- AcTaO4 (Cmc21): r²SCAN net magnetic moment μ 0.00 μ_B/atom